Task: estimate the GGA-PBEsol result for Sr2AlBiO6 (strontium aluminum bismuth oxide) [Fm-3m] (remark: doubtful: the gap is so narrow that the bands may be inverted).
Answer: harmonic average of the effective mass of holes over crystal directions 0.928 m_e

Task: estimate the GGA-PBE result for InGa2PAs2 [Imm2].
Answer: harmonic average of the effective mass of holes over crystal directions 0.080 m_e

Q: What does GGA-PBE give for magnesium metagermanate (MgGeO3) [R32] (remark: doubtful)?
A: The harmonic average of the effective mass of holes over crystal directions is 2.510 m_e.

Task: estimate the GGA-PBEsol result for CaCdZn2O4 (calcium cadmium zinc oxide) [Amm2] (+3% (010) biaxial strain).
Answer: harmonic average of the effective mass of holes over crystal directions 0.524 m_e, E_strained − E_unstrained 12.84 meV atom⁻¹ and average in-plane stress (tensile positive) 4.860 GPa